First-principles data

## Ag3FO4S (space group P-43m)
BSE on r²SCAN results
linear dichroism at the O 1s absorption edge: 0.00 Mb
BSE core-exciton binding energy of the first O K-edge peak: -3.2 eV

## La2O7Pd2 (space group Fd-3m)
BSE on r²SCAN results
linear dichroism at the O 1s absorption edge: 0.00 Mb
BSE core-exciton binding energy of the first O K-edge peak: 0.3 eV